Calculated properties

## popovite (Cu₅O₂(AsO₄)₂), at 300 K
r²SCAN results
lattice thermal conductivity: 2.4 W/(m·K)
κL (isotopically pure): 2.4 W/(m·K)
phonon thermal conductivity κph in grains of size 100 nm: 2.0 W/(m·K)
thermal diffusivity due to phonons: 0.87 mm²/s
constant-volume heat capacity: 2.73 MJ/(m³ K)
specific-heat-weighted anharmonic phonon linewidth in percent of frequency: 4.3

## HfGeO4 [I41/amd], at 600 K
r²SCAN results
lattice thermal conductivity (κl) along [100]: 6.0 W/(m·K)
b-direction phonon thermal conductivity kph: 6.0 W/(m·K)
lattice thermal conductivity κl in the c direction: 7.0 W/(m·K)